a shorted capacitor of tetragonal (P4mm) PbZr0.5Ti0.5O3 (001) between V(001) electrodes, 17 cation planes thick, ending in PbO, ordered alloy, bcc V strained to fit the film, single domain / RPBE on r²SCAN+rVV10 geometries (remark: not checked against measurements; the electrode is strained by up to 5.3%; an interface reacted) / out-of-plane internal field E$_{int}$ in the film (positive if parallel to the polarization): -1.0 MV/cm
V_O defect in amorphous In-Ga oxide, In/Ga = 1/2 / HISS (remark: a learned potential made the glass; not checked against measurements; in r2SCAN it would probably ionise first at most sites; a larger cell would probably lower r2SCAN's barrier at most sites) / standard deviation over sites of the lowest single-hop vacancy migration barrier, charge 0: 0.72 eV
cubic Sc2O3 [Ia-3], vacancy of Sc next to interstitial H, charge 0, C1 symmetry, local vibrational mode: the 2nd highest of 4, a bend or wag of H across its bond to O / PBEsol at r²SCAN's lattice / ω$_{harm}$: 912 cm⁻¹
SiH3SiH2 adsorbed on Si-terminated Mo3Si(110) precovered with 8.9 Si per nm², 1.35 nm² cell / rev-vdW-DF2 / minimum Si-Si bond length between adsorbate and surface: 2.35 angstrom / longest Si-H bond length in the adsorbate: 1.50 angstrom / silicon–silicon bond length in the adsorbate: 2.35 angstrom
first intermediate of oxidative wet etching of GaP by H$_{2}$O$_{2}$, modelled as aqueous oxidation of the Ga-P bond of the cluster Ga(OH)$_{2}$(H$_{2}$O)-PH$_{2}$, 6 further explicit waters, etchant at 1 mol/L, multistep oxidation; at this point: with the bond whole and a new group other than water on the metal / ωB97M-V/SMD//B3LYP-D4 / bond order (Wiberg) of the Ga–P linkage to the departing fragment: 0.96 / charge of the central Ga in Knizia's intrinsic atomic orbital scheme: 1.09 e / IAO-derived partial atomic charge on the P being displaced: -0.21 e
interfacial Si dangling bond (O₂Si back-bonds) at the Si(111)/SiO$_{2}$ interface, 1.4 Å into the amorphous SiO2 from interface 1, total charge 0, reaction: Si• + HCl → Si-Cl + H / r²SCAN+rVV10 (remark: one path at one site in one model; the released atom ends up bonded, not free; the start was held apart, and is no minimum; the path dips below its start; not checked against measurements) / reaction energy: -1.30 eV
V_O defect in amorphous Ga-Zn oxide, Ga/Zn = 1/5, Fermi level at the conduction band minimum, against ½O2 / DD-PBE0 (remark: a learned potential made the glass; not checked against measurements) / standard deviation among samples of the formation energy at the energetically most favorable site, charge +2: 0.35 eV
Cl on O's site in amorphous InGaZnO4 (cooled at 270 K/ps), mean over sites / HISS + transition-state theory with r²SCAN prefactors (remark: a learned potential made the glass; not checked against measurements; a lower hop is often missed; one hop doesn't show how mobile it is) / log10 k$_{hop}$ for Cl relocating by its lowest-barrier hop, k in s⁻¹, q = +1, 100 °C: -11.5 / log10 k$_{hop}$ for Cl relocating by its lowest-barrier hop, k in s⁻¹, q = +1, 250 °C: -4.4 / log10 k$_{hop}$ for Cl relocating by its lowest-barrier hop, k in s⁻¹, q = +1, 400 °C: -0.5
ZnO (P63mc) with Bi on 6.25% of the Zn sites (2.6×10²¹ cm⁻³), periodic array of neutral dopants, at the undoped r2SCAN lattice, no spin-orbit coupling / r²SCAN (remark: the same calculation in HSE06 missed its lab check) / computed bandgap shift upon doping, measured between the host-like band edges: 0.599 eV
reaction Pt(CH3)3Cp(g) + 71/4 O3(g) → Pt(s) + 8 CO2(g) + 21/4 H2(g) + 71/4 O2(g) + 7/4 H2O(g) / ωB97M(2) with measured sublimation enthalpies (remark: the same calculation in ωB97M-V missed its lab check) / ΔH(298 K) of reaction: -71.41 eV
amorphous SiO2 between Mo(110) electrodes with 1.8 more O per nm², O atom (bonded to 2 Si at 1.64 to 1.66 Å with an angle of 123°; 2.8 Å from the defect's centre; 3.2 Å into the amorphous SiO2 from the electrode's outer plane) at N on O's site (1.5 Å outside the electrode's outer plane) in a stack / r²SCAN ΔSCF (remark: atoms' shifts narrowly missed their lab check; one small model of the interface; the stack has a lower, rebuilt form; the shift's zero is unsure by a few tenths of an eV) / O 1s BE shift (reference: mean peak position in defect-free amorphous SiO$_{2}$, 3–5.5 Å from the metal): -0.52 eV
tetragonal germanium dioxide, mercury substituting for germanium (Hg$_{Ge}$), charge 0, spin 1, about D2h symmetry, nucleus: O with 2 Ge at 1.84 Å and 1 Hg at 2.06 Å, 2.06 Å from the atom with the most spin, mean of 2 alike / r²SCAN on HSE06 geometries / eQV_zz/h at the ¹⁷O nucleus: 8.98 MHz / integrated spin magnetization in the atom's Voronoi volume: 0.181 electrons
Ti$_{2}$CN [I4$_{1}$/amd], Zn$_{i}$ diffusion, an ordered alloy / PBEsol on r²SCAN geometries (remark: not checked against measurements) / diffusion barrier along [100]: 1.48 eV / activation energy for migration in three dimensions: 1.72 eV / formation energy of the highest transition state for Zn migration, referenced to bulk Zn: 9.46 eV
amorphous phase of In-Ga-Zn-O with 3:1:2 cation stoichiometry, O atom (bonded to 2 In and 2 Zn; 2.93 Å from the defect) at an O vacancy (charge +2; the missing O was bonded to 2 In and 1 Zn; nearest metals Zn at 2.2 Å, In at 2.3 Å, In at 2.4 Å, Zn at 2.7 Å and In at 3.0 Å) / r²SCAN (remark: not checked against measurements; a learned potential made the glass; includes a lasting rearrangement of the glass; without the cell's charged background, about 0.2 eV higher per unit of positive charge; with the core hole its sign may differ) / initial-state contribution to the O 1s binding energy shift from the average over O atoms in the defect-free film: -0.24 eV / O 1s binding energy shift without final-state effects, relative to the same atom in the absence of the defect: 0.23 eV
α-Ga$_{2}$O$_{3}$ (R-3c) doped with Ge on 6.25% of the Ga sites (2.6×10²¹ cm⁻³), periodic array of neutral dopants, at the undoped r2SCAN lattice, no spin-orbit coupling / LAK on r²SCAN geometries (remark: not checked against measurements) / rms electron–impurity matrix element times supercell volume at momentum transfer 0.86 Å⁻¹, 1.91 eV from the band edge: 66 eV Å³
uncovered GaN(10$\bar{1}$0), band of the antisymmetric Ga-N stretch of N bonded to three Ga and Hf (the 2nd highest in wavenumber of 3 such; 2 modes per cell) at the reacting site after the step Hf(NMe2)4 → Hf(NMe2)3* + NMe2*, 1.0 nm² cell / GGA-PBEsol (remark: not checked against measurements; the product may have lower forms; rough, from few k-points) / in-plane infrared intensity I$_{x}$ + I$_{y}$ per cell: 1800 km/mol
metal-ferroelectric-metal stack of (001)-oriented P4mm PbZr$_{0.5}$Ti$_{0.5}$O$_{3}$ and Cu(001) electrodes at zero bias, 16 cation planes thick, ending in (Zr,Ti)O2 below and PbO above, ordered alloy, fcc Cu strained to fit the film, single domain / r²SCAN+rVV10 (remark: not checked against measurements) / second in-plane principal strain ε$_{2}$ of the electrode lattice-matched to the film (tension positive): 0.0 % / highest eigenvalue of the in-plane strain tensor of the electrode matched to the film (tension positive): 0.0 %
amorphous In-Ga-Zn oxide (In:Ga:Zn = 2:1:2), O atom (bonded to 2 In and 1 Ga; to 2 In and 2 Ga without the defect; 2.26 Å from the defect) at an O vacancy (charge +2; the missing O was bonded to 1 In, 1 Ga and 2 Zn; nearest metals Ga at 2.1 Å, Zn at 2.4 Å, In at 2.6 Å, Zn at 2.8 Å and In at 3.1 Å) / HSE06 on r²SCAN geometries (remark: such values missed their lab check; a learned potential made the glass; includes a lasting rearrangement of the glass) / C_Q(¹⁷O): 5.10 MHz
4H-silicon carbide [P6$_{3}$mc], carbon–scandium complex (C$_{Si}$–Sc$_{Si}$), 4H polytype, charge 0, spin 1/2, on the hexagonal site of Si and the quasi-cubic site of Si, about Cs symmetry, nucleus: C with 4 Si at 1.88 Å, 2.9 Å from the atom with the most spin, mean of 2 alike / HSE06 / ¹³C Fermi contact term a: 18.6 MHz / ¹³C anisotropic hyperfine parameter b (A∥ = a + 2b): 4.98 MHz / integrated spin magnetization in the atom's Voronoi volume: 0.045 electrons / s-projected spin magnetization within the atom's PAW sphere: 0.003 electrons / p-orbital spin population in the atom's PAW sphere: 0.026 electrons
polar orthorhombic hafnium oxide [Pca2$_{1}$], aluminum–aluminum complex (Al$_{Hf}$–Al$_{Hf}$), charge -1, spin 1/2, about C1 symmetry, nucleus: O with 1 Al at 1.87 Å and 2 Hf at 2.15 to 2.26 Å, 2.85 Å from the atom with the most spin / DD-PBE0 on HSE06 geometries (remark: this charge is never the stable one; the electron may be partly the host's own) / ¹⁷O A$_{iso}$: -5.91 MHz / uniaxial hyperfine constant b of the oxygen-17 nucleus (A∥ = a + 2b): -5.70 MHz / eQV_zz/h at the ¹⁷O nucleus: 2.68 MHz / integrated spin magnetization in the atom's Voronoi volume: 0.032 electrons
parallel bilayer of H-WTe2 on GaS in AbbA CaC stacking, sites lettered from the bottom, anions in capitals, strained to a common lattice / rev-vdW-DF2 (remark: not checked against measurements) / Δφ (electrostatic potential in vacuum, above minus below): 49.7 mV / wavenumber of the rigid-layer shear mode: 16.4 cm⁻¹ / rigid-layer LBM frequency: 26.5 cm⁻¹
amorphous oxide of Ga and Zn in the atomic ratio 2:1, O atom (bonded to 2 Ga and 1 Zn; 3.92 Å from the defect) at an O vacancy holding two H (charge 0; as two H on metals; the missing O was bonded to 2 Ga and 1 Zn; nearest metals Ga at 1.7 Å, Ga at 1.9 Å, Zn at 2.0 Å, Zn at 3.0 Å and Ga at 3.1 Å) / HSE06 on r²SCAN geometries (remark: such values missed their lab check; a learned potential made the glass) / C_Q(¹⁷O): 3.34 MHz
rearranged form of bare β-Si3N4(0001), one impact of a neutral 25 eV Br atom, incident along the normal, aimed at a point 0.1 Å from the highest Si atom, on a line that passes 0.10 Å from Si 0.6 Å below the top and 1.66 Å from N at the top, slab at 0 K / r²SCAN molecular dynamics (remark: not checked against measurements; one trajectory, not a mean) / relaxed depth of the retained Br under the host's uppermost atom, negative when above: -1.1 angstrom / number of lost slab bonds between the atoms that remain, after relaxing: 2 / newly formed bond count in the slab among the atoms that remain, after relaxation: 1
reactant adduct in the vapor-phase ligand-exchange step HfHI$_{3}$ + BH$_{3}$ → HfH$_{2}$I$_{2}$ + BH$_{2}$I, singlet / ωB97X-D3(BJ) / r(Hf–I) of the scissile bond: 2.65 angstrom / Mayer bond order (MBO) of the Hf–I bond cleaved during the reaction: 1.27 / r(B–H) of the scissile bond: 1.26 angstrom / Mayer bond order (MBO) of the B–H bond cleaved during the reaction: 0.64 / hafnium–hydrogen distance for the bond that the reaction forms: 2.09 angstrom / Hf–H Mayer BO (bond made in the reaction): 0.31
TiB$_{2}$ (titanium diboride) [P6/mmm], Cd impurity, rich limits set by the pure elements or spontaneous vacancies, ignoring other compounds / PBEsol on r²SCAN geometries (remark: the same calculation in r2SCAN missed its lab check; may not be converged with the cell's size; this route is in doubt) / activation energy for Ti-vacancy-mediated diffusion at equilibrium under Ti-rich conditions, referenced to the most stable site: 11.47 eV / equilibrium activation energy for diffusion by the Ti vacancy mechanism, relative to its most stable site (B-rich limit): 7.67 eV
reaction CHCCCHCHO* + O* → CHCCCHCO* + OH* on the Rh(100) surface / RPBE//rev-vdW-DF2 (remark: not checked against measurements) / reaction energy with each species adsorbed separately: -0.44 eV
uncovered (0001) face of ruthenium, band of the rock of CH2 bonded to C and two Ru (mixed with the wag of CH2 bonded to C and two Ru; twist of CH2 bonded to C and two Ru; the highest in wavenumber of 3 such; one mode per cell) at the reacting site after the step Et* → CH2=CH2* + H* (earlier: Et is adsorbed alone), 1.0 nm² cell / r²SCAN+rVV10 (remark: not checked against measurements; the product may have lower forms) / I$_{IR}$ per cell (E ⊥ surface): 0.0 km/mol
amorphous phase of In-Ga-Zn-O with 3:2:1 cation stoichiometry, O atom (bonded to 2 In and 1 Ga; 3.33 Å from the defect) at interstitial H (charge -1; as H on metal; nearest metals In at 1.8 Å, Ga at 2.4 Å, Ga at 2.9 Å, In at 2.9 Å and Zn at 3.0 Å) / LAK on r²SCAN geometries (remark: such values missed their lab check; a learned potential made the glass; usually not the lowest form at this charge) / C_Q(¹⁷O): -3.73 MHz
aqueous conversion of [WO2(C4H3O5)(OH)]²⁻ (octahedral, singlet, ligand bound by 1 alcohol O and 2 carboxyl O) to [WO2(C4H3O5)(OH)(H2O)]²⁻ (octahedral, singlet, ligand bound by 1 alcohol O and 1 carboxyl O), balanced by liquid water; ligand, in any protonation state: L-malate / ωB97M-V/SMD//B3LYP-D4 with 12 explicit outer waters and a learned potential's vibrations (remark: not checked against measurements; unsure by about 10 kJ/mol) / Gibbs energy change under standard-state conditions at 25 °C: 6.0 kJ/mol
Ge (germanium) [Fd$\bar{3}$m], ordered alloy with Sb substituting for 1 of 16 Ge atoms, neutral Ge15Sb cell of symmetry R3m, in tension along [111], other stresses relaxed / HSE06 on r²SCAN geometries (remark: on a coarse k-mesh that may miss the band edges) / bandgap between the highest occupied and lowest unoccupied states at the maximum of the r2SCAN stress–strain curve (zero if the guest species contributes free carriers): 0.00 eV
A-lanthanum oxide, cobalt substituting for lanthanum (Co$_{La}$), charge -2, spin 1, about C1 symmetry / PBEsol on HSE06 geometries / N↑ − N↓ summed over all Co atoms: 1.89 electrons / N↑ − N↓ summed over all La atoms: -0.04 electrons / N↑ − N↓ summed over all O atoms: 0.15 electrons
[Cu(C$_{9}$H$_{6}$NO)(H$_{2}$O)] species in an aqueous medium, T-shaped, singlet, ligand bound by 1 phenolic O and 1 ring N; ligand, in any protonation state: 8-hydroxyquinolinate / B3LYP-D4/C-PCM with 12 explicit outer waters / average distance between Cu and the coordinating ring N of the ligand: 1.936 angstrom / average of the Cu–O(Ar) bond lengths: 2.288 angstrom / mean Cu–O(aqua) distance: 1.940 angstrom / number of hydrogen bonds accepted from the solute by outer-shell water molecules: 2 / hydrogen-bond number N$_{HB}$ (donor: outer waters, acceptor: solute): 4